Calculated properties

formula  system  method  remark  result
α-cristobalite SiO2(101) with 4.9 single silanols per nm²  etch step (*CH2)(*O)2SiF + HCl(g) → (*O)2SiClF + *CH3 (HCl breaking the Si-C back bond; CH2 in place of one of the site's O neighbours), 1.63 nm² cell  r2SCAN+rVV10  this method missed its lab check on barriers  activation barrier (from the adsorbed state) 2.33 eV; transition-state energy (relative to the separated reactants) 1.85 eV; reverse barrier 1.67 eV
dimerized Si(100)-(2×1) with one terminal Si-H bond per dimer atom  etch step (*Si)2(*SiH)SiH + NF2(g) → (*Si)2(*SiH)Si• + NHF2(g) (NF2• taking H), simulation cell of 1.18 nm²  rev-vdW-DF2//r2SCAN+rVV10  r2SCAN+rVV10 missed its lab check on barriers; semilocal DFT tends to lower or remove radicals' barriers  activation barrier (from the adsorbed state) 0.26 eV; transition-state energy (relative to the separated reactants) 0.14 eV; reverse barrier (from the adsorbed products) 0.23 eV; overall barrier (largest rise from any state to a later one, desorption included) 0.27 eV
Cl-terminated Si0.5Ge0.5(100)-(2×1) with one Cl per dimer atom  etch step (*Ge)(*Si)(*SiCl)GeCl + HCl(g) → (*Si)(*SiCl)GeCl2 + *GeH (HCl breaking the Ge-Ge back bond), at the Ge that starts bonded to Cl at 2.16, Si at 2.40, Si at 2.47 and Ge at 2.44 Å, whose 2.44 Å bond breaks, 1.22 nm² cell  rev-vdW-DF2//r2SCAN+rVV10  r2SCAN+rVV10 missed its lab check on barriers; a lower path may exist; one random arrangement of the alloy  activation barrier (from the adsorbed state) 1.72 eV; transition-state energy (relative to the separated reactants) 1.56 eV; reverse barrier 1.03 eV; overall barrier (largest rise from any state to a later one) 1.72 eV
unmodified (-111) face of monoclinic-phase HfO2  ligand transfer O* + MoF6 → O-MoF5* + F*, which hands F to a top Hf atom (originally bonded to 6 O), surface area of 1.31 nm² per cell  rev-vdW-DF2//r2SCAN+rVV10  not checked against measurements; a higher saddle may lie on the way  activation barrier (from the adsorbed state) 0.17 eV; transition-state energy (relative to the separated reactants) -2.05 eV; reverse barrier 0.45 eV
(0001)-oriented β-Si3N4 covered by NH2 and NH species at respective areal densities of 6.0 and 6.0 per nm²  etch step (*N)2(*NH)Si(SH) + HF(g) + H2O(g) → (*N)2(*NH)SiF + H2O(g) + H2S(g) (HF replacing SH, with H2O as the proton's relay), simulation cell of 1.50 nm²  HSE06-D3(BJ)//r2SCAN+rVV10 with a ωB97M-V cluster correction  r2SCAN+rVV10 missed its lab check on barriers; a barrierless path may exist; a higher saddle may lie on the way; a lower adsorbed state, with the proton already passed, may exist  activation barrier (from the adsorbed state) 1.72 eV
Cu2O(100) with bridging OH at an areal density of 5.6/nm², standing in for copper's native oxide  reaction C3H9OSi* + H* → C3H10OSi at a full inhibitor layer of (dimethylamino)trimethylsilane (bound by SiMe3(NMe2) + H* → SiC3H9* + C2H7N; 2.8 per nm²), A = 1.43 nm² per cell  optB88-vdW//r2SCAN+rVV10  r2SCAN+rVV10 missed its lab check on layers' densities and losses; a lower path may exist; an unconfirmed saddle  activation barrier 1.92 eV
monoclinic ZrO2(-111), hydroxylated (4.5 bridging OH per nm²)  reaction Mo(CO)6 → MoC6O6* (in which its C bonds to the surface's O), A = 1.33 nm² per cell  ωB97M-V//r2SCAN+rVV10  r2SCAN+rVV10 missed its lab check on barriers  activation barrier (from the adsorbed state) 1.03 eV; transition-state energy (relative to the separated reactants) 0.28 eV
monolayer MoSe2  etch step Cl2(g) → Cl (held as an anion, near the surface but with no covalent bond to it) + Cl (on 1 Se) (Cl2 breaking its Cl-Cl bond), surface area of 1.51 nm² per cell  RPBE//r2SCAN+rVV10  not checked against measurements  activation barrier (from the adsorbed state) 1.28 eV; transition-state energy (relative to the separated reactants) 1.27 eV; reverse barrier 0.24 eV
clean (100)-oriented TiN surface  reaction imidazole → C3H3N2* + H* (by C-H scission, on the surface's metal atoms), A = 1.16 nm² per cell  r2SCAN+rVV10  this method missed its lab check on barriers; its electronic state is in doubt  activation barrier (from the adsorbed state) 1.06 eV; transition-state energy (relative to the separated reactants) -0.08 eV
a-Al2O3 with an OH site density of 7.2 sites/nm²  reaction triazole → C2H2N3* + H* (by N-H scission; triazole = 1,2,4-triazole), A = 1.11 nm² per cell  HSE06-D3(BJ)//r2SCAN+rVV10  r2SCAN+rVV10 missed its lab check on barriers; includes a surface proton's move; one patch of a glass that a learned potential made; other bonds change too; the slab has a lower form  activation barrier (from the adsorbed state) 0.86 eV
otherwise H-covered Ge(001)-2×1  reaction SiH3CH3(g) → SiH2CH3* + H* (dissociative adsorption) at the two atoms of one dimer (bare Ge and bare Ge), 2.56 nm² cell  RPBE//r2SCAN+rVV10  r2SCAN+rVV10 missed its lab check on barriers  activation barrier (from the adsorbed state) 0.57 eV; transition-state energy (relative to the separated reactants) 0.74 eV; reverse barrier 1.68 eV; overall barrier (largest rise from any state to a later one) 0.74 eV